* Co5Ag6Cu [P3m1], -2.4% biaxial strain in the (10-10) plane: EAM (force field) energy relative to the unstrained cell 10.72 meV/atom, mean in-plane stress, positive in tension -5.076 GPa